{"compound": "H abstraction from the hfac ligand, Rh(hfac)(CO)2* → Rh(CF3C(O)CC(CF3)O)(CO)2* + H*, on Si-covered Rh(211) (4.5 nm⁻²)", "system": "1.78 nm² cell, hfac: hexafluoroacetylacetonate", "method": "r2SCAN+rVV10//rev-vdW-DF2", "remark": "the same calculation in rev-vdW-DF2 missed its lab check on clean surfaces' barriers; the slab's lower magnetic state isn't used; it binds differently on the clean surface", "energy of the transition state less that on the clean surface, both relative to the gas [eV]": -0.02}
{"compound": "α-Al2O3", "system": "La–La defect pair (La_Al–La_Al), charge +1, spin 1/2, about C1 symmetry, nucleus: Al with 6 O at 1.80 to 2.01 Å, 1.96 Å from the atom with the most spin", "method": "PBEsol on HSE06 geometries", "remark": "the isotropic part lacks core polarization", "isotropic ²⁷Al hyperfine coupling a [MHz]": -11.6, "axial ²⁷Al hyperfine coupling b (A∥ = a + 2b) [MHz]": 0.56}
{"compound": "(100) HfF4 surface", "system": "ligand transfer F* + BF2Cl → Cl* + BF3, which hands Cl to a top Hf atom (originally bonded to 6 F), 1.52 nm^2 surface supercell", "method": "r2SCAN+rVV10", "Bader charge of the reacting Hf atom at the transition state [e]": 2.87, "Bader charge of the reacting F atom at the transition state [e]": -0.85, "Bader charge of the reacting B atom at the transition state [e]": 2.48, "Bader charge of the reacting Cl atom at the transition state [e]": -0.59}
{"compound": "initially bare α-quartz SiO2(0001), closed by siloxane bridges, after replacing 2.8 O per nm² by 2 Cl each", "system": "reaction O(surface) + 2 HCl(g) → 2 Cl(surface) + H2O(g), 1.44 nm² cell", "method": "r2SCAN+rVV10", "remark": "not checked against measurements; a rebuilt layer, which a real surface needn't reach", "mean reaction energy (from zero up to this coverage) [eV]": -0.42, "mean reaction energy (from 1.4 per nm² up to this coverage) [eV]": -0.95}
{"compound": "gaseous Co(NH2)2", "system": "name: diamidocobalt", "method": "binary-encounter-Bethe (BEB) theory on G0W0 levels//ωB97X-D3(BJ)", "remark": "not checked against measurements", "total electron-impact ionization cross section at 70 eV [Å²]": 9.95, "total electron-impact ionization cross section at 100 eV [Å²]": 9.96, "total electron-impact ionization cross section at 200 eV [Å²]": 8.48, "total electron-impact ionization cross section at 500 eV [Å²]": 5.40, "total electron-impact ionization cross section at 1000 eV [Å²]": 3.41}
{"compound": "AlN(10-10) passivated with one NH2 group on every outermost Al and one H atom on every outermost N", "system": "band of the N-H stretch of NH bonded to three Al (one mode per cell) at the reacting site before the step N-H* + N-Hf(NH2)3* → (N)2Hf(NH2)2* + NH3 (earlier: HfCl4 binds at N-H and loses Cl as HCl, then NH3 replaces the grafted group's Cl with NH2, releasing HCl (three times)), supercell cross-section 0.9 nm²", "method": "PBEsol", "remark": "another conformer than in r2SCAN+rVV10", "mean length of the stretching bonds [Å]": 1.031}
{"compound": "AlSc", "space_group": "Pm-3m, No. 221", "system": "freestanding 0.77-nm-diameter nanowire oriented along the [111] direction, 14 atoms per unit cell, composition Al7Sc7", "method": "RPBE on rescaled r2SCAN geometries", "remark": "partly reconstructed from the ideal cut", "density of states at the Fermi level [states/(eV atom)]": 0.701}
{"compound": "amorphous Si2N2O with 1.7 NH2, 3.4 OH and 3.4 NH per nm²", "system": "etch step (*N)(*O)2SiF + HCl(g) → (*N)(*O)SiClF + *OH (HCl breaking the Si-O back bond), at the Si that starts bonded to F at 1.59, O at 1.62, O at 1.62 and N at 1.70 Å, whose 1.62 Å bond breaks, 1.18 nm² cell", "method": "transition-state theory on rev-vdW-DF2//r2SCAN+rVV10", "remark": "r2SCAN+rVV10 missed its lab check on barriers; its edge-sharing tetrahedra may be unusually reactive; one patch of a glass that a learned potential made; one site of one small amorphous model; the surface is metastable, as it has a lower form", "log10 of the rate of crossing the barrier in s⁻¹ (from the gas at 1 Torr, per free site, 25 °C)": -9.9, "log10 of the rate of crossing the barrier in s⁻¹ (from the gas at 1 Torr, per free site, 250 °C)": -4.8, "log10 of the rate of crossing the barrier in s⁻¹ (from the gas at 1 Torr, per free site, 600 °C)": -2.0}